## Cs3BeI5 (space group I4/mcm)
r²SCAN+rVV10 results
computed VBM–CBM gap: 4.59 eV

## TlOCl (thallium oxychloride) (space group Pmmn)
an optimally tuned hybrid with spin-orbit coupling results
computed VBM–CBM gap: 2.66 eV

## NaP (sodium monophosphide) (space group P212121)
HSE06 results
computed VBM–CBM gap: 1.55 eV

## MgBeTe2 (space group I-42d)
HSE06 results
computed VBM–CBM gap: 2.86 eV

## CdBr2 (space group P63mc)
HSE06 results
computed VBM–CBM gap: 4.06 eV
measured: CdBr2 (R-3m): band gap 4.5 eV

## Al5SbAs4 (space group Imm2)
HSE06 results
computed VBM–CBM gap: 1.48 eV

## α-zirconium nitride iodide (space group Pmmn)
HSE06+D3 results
computed VBM–CBM gap: 2.18 eV

## Na3VTe4 (space group I-43m)
HSE06 results
computed VBM–CBM gap: 0.82 eV

## niobium vanadium nitride Nb2VN3 (space group P-62m)
r2SCAN results
computed VBM–CBM gap: 0.00 eV

## TiNbC2 (space group R-3m)
PBEsol results
computed VBM–CBM gap: 0.00 eV

## RhAsO (space group P212121)
PBE results
computed VBM–CBM gap: 0.00 eV

## Li3Sb (lithium antimonide) (space group Fm-3m)
HSE06 results
computed VBM–CBM gap: 1.20 eV
measured: band gap 1.25 eV (β)